First-principles data

the gas-phase dissociation HiPr-fmd → CH3CHNHCHNCH(CH3)2 + CH3 (parent molecule: N,N'-diisopropylformamidine) was studied in r²SCAN-D4//ωB97X-D3(BJ) (remark: not checked against measurements), where its bond cleavage energy at 0 K equals 3.06 eV.

Within r²SCAN-D4//ωB97X-D3(BJ), the gas-phase dissociation InFBr2 → InBr2 + F (remark: not checked against measurements) is found to have a bond cleavage energy at 0 K of 4.40 eV.

Within r²SCAN-D4//ωB97X-D3(BJ), the gas-phase dissociation AlCl(NMe2) → Al(NMe2) + Cl (remark: not checked against measurements) is found to have a bond cleavage energy at 0 K of 3.63 eV.

Within ωB97M-V//ωB97X-D3(BJ), the gas-phase dissociation OsCp2 → OsCp + Cp (remark: not checked against measurements; a structure keeps a stray imaginary mode) is found to have a bond cleavage energy at 0 K of 6.80 eV.

cleavage of the SnCl2–I bond in gas-phase SnCl2I was studied in CCSD(T)//ωB97X-D3(BJ) (remark: not checked against measurements), where its bond cleavage energy at 0 K equals 0.68 eV.

the gas-phase dissociation TeH(OMe) → Te(OMe) + H was studied in CCSD(T)//ωB97X-D3(BJ) (remark: not checked against measurements), where its bond cleavage energy at 0 K equals 2.62 eV.

Within r²SCAN-D4//ωB97X-D3(BJ), the gas-phase dissociation AcOtBu → tBu + OAc (parent molecule: tert-butyl acetate) (remark: not checked against measurements) is found to have a bond cleavage energy at 0 K of 3.17 eV.

Within B2GP-PLYP-D3(BJ)//ωB97X-D3(BJ), the gas-phase dissociation ZnEt2(thf) → ZnEt2 + THF (thf: tetrahydrofuran) (remark: not checked against measurements) is found to have a bond cleavage energy at 0 K of 0.35 eV.

the gas-phase dissociation ReOCl2 → ReOCl + Cl was studied in r²SCAN-D4//ωB97X-D3(BJ) (remark: not checked against measurements), where its bond cleavage energy at 0 K equals 4.42 eV.

Within ωB97M-V//ωB97X-D3(BJ), the gas-phase dissociation Zr(CH2SiMe3)Cl3 → Zr(CH2SiMe3)Cl2 + Cl (remark: not checked against measurements) is found to have a bond cleavage energy at 0 K of 5.11 eV.

Within CCSD(T)//ωB97X-D3(BJ), the gas-phase dissociation GeHEt2 → GeEt2 + H (remark: not checked against measurements) is found to have a bond cleavage energy at 0 K of 2.33 eV.

Within PBE0-D3(BJ)//ωB97X-D3(BJ), the gas-phase dissociation Nb(NtBu)H → Nb(NtBu) + H (remark: not checked against measurements) is found to have a bond cleavage energy at 0 K of 2.68 eV.

cleavage of the CF2I–I bond in gas-phase CF2I2 was studied in ωB97M-V//ωB97X-D3(BJ) (remark: not checked against measurements), where its bond cleavage energy at 0 K equals 1.97 eV.

Within B2GP-PLYP-D3(BJ)//ωB97X-D3(BJ), the gas-phase dissociation AlCl3(C2H4) → AlCl3 + C2H4 (remark: not checked against measurements) is found to have a bond cleavage energy at 0 K of 0.54 eV.

the gas-phase dissociation RuCpCl(CO) → RuCpCl + CO was studied in ωB97M-V//ωB97X-D3(BJ) (remark: not checked against measurements), where its bond cleavage energy at 0 K equals 1.35 eV.

Sc(NH2)2 → Sc(NH2) + NH2 (gas phase) was studied in r²SCAN-D4//ωB97X-D3(BJ) (remark: not checked against measurements), where its bond cleavage energy at 0 K equals 3.91 eV.

Within PBE0-D3(BJ)//ωB97X-D3(BJ), the gas-phase dissociation Ni(allyl)2 → Ni(allyl) + allyl (remark: not checked against measurements) is found to have a bond cleavage energy at 0 K of 3.27 eV.

Within r²SCAN-D4//ωB97X-D3(BJ), the gas-phase dissociation SiH2(tBu) → SiH2 + tBu (remark: not checked against measurements) is found to have a bond cleavage energy at 0 K of 2.42 eV.

Within r²SCAN-D4//ωB97X-D3(BJ), cleavage of the AlF2–Br bond in gas-phase AlF2Br (remark: not checked against measurements) is found to have a bond cleavage energy at 0 K of 4.23 eV.

cleavage of the WHF3–F bond in gas-phase WHF4 was studied in CCSD(T)//ωB97X-D3(BJ) (remark: not checked against measurements), where its bond cleavage energy at 0 K equals 4.88 eV.

Within ωB97M-V//ωB97X-D3(BJ), the gas-phase dissociation InMe(hfac) → In(hfac) + CH3 (hfac: hexafluoroacetylacetonato) (remark: not checked against measurements) is found to have a bond cleavage energy at 0 K of 0.69 eV.

cleavage of the MoF4Cl–Cl bond in gas-phase MoF4Cl2 was studied in PBE0-D3(BJ)//ωB97X-D3(BJ) (remark: not checked against measurements), where its bond cleavage energy at 0 K equals 1.80 eV.

VO(OH)2 → VO(OH) + OH (gas phase) was studied in r²SCAN-D4//ωB97X-D3(BJ) (remark: not checked against measurements), where its bond cleavage energy at 0 K equals 5.11 eV.

the CH3 + CH3 dissociation channel of the isolated C2H6 molecule (parent molecule: ethane) was studied in ωB97M-V//ωB97X-D3(BJ) (remark: not checked against measurements), where its bond cleavage energy at 0 K equals 3.84 eV.